DFT results

[PBEsol (partly with r²SCAN force constants) + T-matrix and Boltzmann transport] wurtzite ZnO (space group P6_3mc, No. 186), point defect Nb_Zn, defect charge +3, concentration 1e20 cm⁻³, carrier-phonon scattering not included (remark: the same calculation in r2SCAN missed its lab check on dopants that give free carriers; the change in the bonds probably reaches beyond the atoms calculated): mean phonon-defect scattering rate from the mass change alone (1.5 THz) = 0.23 ns⁻¹, mean phonon-defect scattering rate from the mass change alone (2 THz) = 1.1 ns⁻¹, mean phonon-defect scattering rate from the mass change alone (3 THz) = 9.2 ns⁻¹, mean phonon-defect scattering rate from the mass change alone (4 THz) = 7.2 ns⁻¹
[r²SCAN + T-matrix and Boltzmann transport] wurtzite AlN (space group P63mc), H on N's site, neutral, H relaxed off the site, like an interstitial beside a vacancy, 1e20 defects/cm³ (remark: this method missed its lab check): mean phonon-defect scattering rate from the mass change alone (2 THz) = 0.024 ns⁻¹, mean phonon-defect scattering rate from the mass change alone (3 THz) = 0.12 ns⁻¹, mean phonon-defect scattering rate from the mass change alone (4 THz) = 0.35 ns⁻¹, mean phonon-defect scattering rate from the mass change alone (6 THz) = 1.6 ns⁻¹, mean phonon-defect scattering rate from the mass change alone (8 THz) = 7.4 ns⁻¹, mean phonon-defect scattering rate from the mass change alone (12 THz) = 6.0 ns⁻¹
[HSE06 (partly with r²SCAN force constants) + T-matrix and Boltzmann transport] alpha-Al2O3 (space group R-3c, No. 167), point defect Rh_Al, 1 × 10²⁰ neutral defects per cubic centimeter (remark: the same calculation in r2SCAN missed its lab check): mean phonon-defect scattering rate from the mass change alone (2 THz) = 0.75 ns⁻¹, mean phonon-defect scattering rate from the mass change alone (3 THz) = 6.1 ns⁻¹, mean phonon-defect scattering rate from the mass change alone (4 THz) = 45 ns⁻¹, mean phonon-defect scattering rate from the mass change alone (6 THz) = 180 ns⁻¹, mean phonon-defect scattering rate from the mass change alone (8 THz) = 79 ns⁻¹, mean phonon-defect scattering rate from the mass change alone (12 THz) = 41 ns⁻¹
[PBEsol (partly with r²SCAN force constants) + T-matrix and Boltzmann transport] cubic InAs (space group F-43m, No. 216), point defect F_As, q = +2, F relaxed off-site, no electron–phonon scattering, defect density 1e20 cm⁻³ (remark: the same calculation in r2SCAN missed its lab check on dopants that give free carriers; the host's gap nearly or wholly closes in this functional; rough, as a distortion around the defect is nearly unstable): mean phonon-defect scattering rate from the mass change alone (0.5 THz) = 0.017 ns⁻¹, mean phonon-defect scattering rate from the mass change alone (1 THz) = 0.41 ns⁻¹, mean phonon-defect scattering rate from the mass change alone (1.5 THz) = 6.1 ns⁻¹, mean phonon-defect scattering rate from the mass change alone (2 THz) = 7.3 ns⁻¹
[PBEsol (partly with r²SCAN force constants) + T-matrix and Boltzmann transport] GaSb-I, point defect P_Ga, 1 × 10²⁰ neutral defects per cubic centimeter (remark: the same calculation in r2SCAN missed its lab check; rough, as its electronic state depends on the k-points; the host's gap nearly or wholly closes in this functional; the force constants are rough): mean phonon-defect scattering rate from the mass change alone (0.5 THz) = 0.0070 ns⁻¹, mean phonon-defect scattering rate from the mass change alone (1 THz) = 0.17 ns⁻¹, mean phonon-defect scattering rate from the mass change alone (1.5 THz) = 2.9 ns⁻¹, mean phonon-defect scattering rate from the mass change alone (2 THz) = 6.8 ns⁻¹, mean phonon-defect scattering rate from the mass change alone (3 THz) = 1.0 ns⁻¹
[r²SCAN + T-matrix and Boltzmann transport] 4H-SiC, point defect Ge_C, 4H structure, h site of the C sublattice, 1 × 10^20 charge-neutral defects per cm³ (remark: this method missed its lab check): mean phonon-defect scattering rate from the mass change alone (2 THz) = 0.38 ns⁻¹, mean phonon-defect scattering rate from the mass change alone (3 THz) = 2.4 ns⁻¹, mean phonon-defect scattering rate from the mass change alone (4 THz) = 11 ns⁻¹, mean phonon-defect scattering rate from the mass change alone (6 THz) = 180 ns⁻¹, mean phonon-defect scattering rate from the mass change alone (8 THz) = 120 ns⁻¹, mean phonon-defect scattering rate from the mass change alone (12 THz) = 62 ns⁻¹
[HSE06 (partly with r²SCAN force constants) + T-matrix and Boltzmann transport] zinc-blende GaP, point defect Al_Ga, 1 × 10²⁰ neutral defects per cubic centimeter (remark: the same calculation in r2SCAN missed its lab check): mean phonon-defect scattering rate from the mass change alone (0.5 THz) = 0.0033 ns⁻¹, mean phonon-defect scattering rate from the mass change alone (1 THz) = 0.055 ns⁻¹, mean phonon-defect scattering rate from the mass change alone (1.5 THz) = 0.31 ns⁻¹, mean phonon-defect scattering rate from the mass change alone (2 THz) = 1.1 ns⁻¹, mean phonon-defect scattering rate from the mass change alone (3 THz) = 11 ns⁻¹
[PBEsol (partly with r²SCAN force constants) + T-matrix and Boltzmann transport] zinc-blende GaAs (space group F-43m, No. 216), point defect Te_As, defect charge +1, concentration 1e20 cm⁻³, carrier-phonon scattering not included (remark: the same calculation in r2SCAN missed its lab check on dopants that give free carriers): mean phonon-defect scattering rate from the mass change alone (0.5 THz) = 0.0080 ns⁻¹, mean phonon-defect scattering rate from the mass change alone (1 THz) = 0.18 ns⁻¹, mean phonon-defect scattering rate from the mass change alone (1.5 THz) = 2.3 ns⁻¹, mean phonon-defect scattering rate from the mass change alone (2 THz) = 12 ns⁻¹, mean phonon-defect scattering rate from the mass change alone (3 THz) = 6.4 ns⁻¹, mean phonon-defect scattering rate from the mass change alone (4 THz) = 4.8 ns⁻¹
[HSE06 (partly with r²SCAN force constants) + T-matrix and Boltzmann transport] zinc-blende BP (space group F-43m, No. 216), point defect W_B, defect charge -1, concentration 1e20 cm⁻³, carrier-phonon scattering not included (remark: the same calculation in r2SCAN missed its lab check on dopants that give free carriers; from a small supercell, whose images affect the defect strongly): mean phonon-defect scattering rate from the mass change alone (1.5 THz) = 1.5 ns⁻¹, mean phonon-defect scattering rate from the mass change alone (2 THz) = 6.4 ns⁻¹, mean phonon-defect scattering rate from the mass change alone (3 THz) = 140 ns⁻¹, mean phonon-defect scattering rate from the mass change alone (4 THz) = 690 ns⁻¹, mean phonon-defect scattering rate from the mass change alone (6 THz) = 79 ns⁻¹, mean phonon-defect scattering rate from the mass change alone (8 THz) = 70 ns⁻¹
[HSE06 (partly with r²SCAN force constants) + T-matrix and Boltzmann transport] monoclinic HfO2, point defect Fe_Hf, q = -1, S = 5/2, without phonon–carrier scattering, n_def = 1×10²⁰ cm⁻³ (remark: the same calculation in r2SCAN missed its lab check on dopants that give free carriers; leaves out scattering by the defect's spin or reorientation; the host's anharmonic force constants fit less well than usual): mean phonon-defect scattering rate from the mass change alone (1.5 THz) = 0.49 ns⁻¹, mean phonon-defect scattering rate from the mass change alone (2 THz) = 1.6 ns⁻¹, mean phonon-defect scattering rate from the mass change alone (3 THz) = 9.8 ns⁻¹, mean phonon-defect scattering rate from the mass change alone (4 THz) = 33 ns⁻¹, mean phonon-defect scattering rate from the mass change alone (6 THz) = 47 ns⁻¹, mean phonon-defect scattering rate from the mass change alone (8 THz) = 31 ns⁻¹
[r²SCAN + T-matrix and Boltzmann transport] beta-Ga2O3 (space group C2/m), Be on Ga's site, tetrahedral Ga site, charge -1, no free-carrier scattering, 1e20 defects/cm³ (remark: this method missed its lab check on dopants that give free carriers; the change in the bonds probably reaches beyond the atoms calculated): mean phonon-defect scattering rate from the mass change alone (1.5 THz) = 0.28 ns⁻¹, mean phonon-defect scattering rate from the mass change alone (2 THz) = 0.94 ns⁻¹, mean phonon-defect scattering rate from the mass change alone (3 THz) = 4.1 ns⁻¹, mean phonon-defect scattering rate from the mass change alone (4 THz) = 16 ns⁻¹, mean phonon-defect scattering rate from the mass change alone (6 THz) = 45 ns⁻¹
[PBEsol (partly with r²SCAN force constants) + T-matrix and Boltzmann transport] alpha-GaN, point defect Mo_Ga, defect charge +3, concentration 1e20 cm⁻³, carrier-phonon scattering not included (remark: the same calculation in r2SCAN missed its lab check on dopants that give free carriers; from a small supercell, whose images affect the defect strongly): mean phonon-defect scattering rate from the mass change alone (1 THz) = 0.0072 ns⁻¹, mean phonon-defect scattering rate from the mass change alone (1.5 THz) = 0.039 ns⁻¹, mean phonon-defect scattering rate from the mass change alone (2 THz) = 0.14 ns⁻¹, mean phonon-defect scattering rate from the mass change alone (3 THz) = 1.2 ns⁻¹, mean phonon-defect scattering rate from the mass change alone (4 THz) = 9.8 ns⁻¹, mean phonon-defect scattering rate from the mass change alone (6 THz) = 9.9 ns⁻¹
[r²SCAN + T-matrix and Boltzmann transport] zinc-blende GeSi, point defect Mn_Si, 1×10²⁰ neutral defects per cm³, each with 3 unpaired electrons, host modeled as ordered (remark: this method missed its lab check; leaves out scattering by the defect's spin or reorientation; rough, as its electronic state depends on the k-points; the real, disordered material conducts heat much less well; sensitive to a small gap between the defect's levels): mean phonon-defect scattering rate from the mass change alone (0.5 THz) = 0.0013 ns⁻¹, mean phonon-defect scattering rate from the mass change alone (1 THz) = 0.023 ns⁻¹, mean phonon-defect scattering rate from the mass change alone (1.5 THz) = 0.14 ns⁻¹, mean phonon-defect scattering rate from the mass change alone (2 THz) = 0.69 ns⁻¹, mean phonon-defect scattering rate from the mass change alone (3 THz) = 8.2 ns⁻¹, mean phonon-defect scattering rate from the mass change alone (4 THz) = 5.1 ns⁻¹
[r²SCAN + T-matrix and Boltzmann transport] beta-Si3N4 (space group P63/m), Mg on Si's site, charge -2, no free-carrier scattering, 1e20 defects/cm³ (remark: this method missed its lab check on dopants that give free carriers; this method makes the pure crystal's conductivity far too high): mean phonon-defect scattering rate from the mass change alone (2 THz) = 0.0023 ns⁻¹, mean phonon-defect scattering rate from the mass change alone (3 THz) = 0.016 ns⁻¹, mean phonon-defect scattering rate from the mass change alone (4 THz) = 0.039 ns⁻¹, mean phonon-defect scattering rate from the mass change alone (6 THz) = 0.25 ns⁻¹, mean phonon-defect scattering rate from the mass change alone (8 THz) = 0.95 ns⁻¹, mean phonon-defect scattering rate from the mass change alone (12 THz) = 1.4 ns⁻¹
[r²SCAN + T-matrix and Boltzmann transport] diamond cubic Si, point defect Au_Si, defect charge +1, concentration 1e20 cm⁻³, carrier-phonon scattering not included (remark: this method missed its lab check on dopants that give free carriers; rough, as its electronic state depends on the k-points; rough, as an atom is too loosely held to be harmonic; sensitive to a small gap between the defect's levels): mean phonon-defect scattering rate from the mass change alone (1 THz) = 1.3 ns⁻¹, mean phonon-defect scattering rate from the mass change alone (1.5 THz) = 12 ns⁻¹, mean phonon-defect scattering rate from the mass change alone (2 THz) = 140 ns⁻¹, mean phonon-defect scattering rate from the mass change alone (3 THz) = 150 ns⁻¹, mean phonon-defect scattering rate from the mass change alone (4 THz) = 76 ns⁻¹, mean phonon-defect scattering rate from the mass change alone (6 THz) = 74 ns⁻¹
[HSE06 (partly with r²SCAN force constants) + T-matrix and Boltzmann transport] cubic BAs (space group F-43m), Ga on B's site, neutral, 1e20 defects/cm³ (remark: the same calculation in r2SCAN missed its lab check): mean phonon-defect scattering rate from the mass change alone (1.5 THz) = 0.15 ns⁻¹, mean phonon-defect scattering rate from the mass change alone (2 THz) = 0.55 ns⁻¹, mean phonon-defect scattering rate from the mass change alone (3 THz) = 4.6 ns⁻¹, mean phonon-defect scattering rate from the mass change alone (4 THz) = 35 ns⁻¹, mean phonon-defect scattering rate from the mass change alone (6 THz) = 24 ns⁻¹, mean phonon-defect scattering rate from the mass change alone (8 THz) = 13 ns⁻¹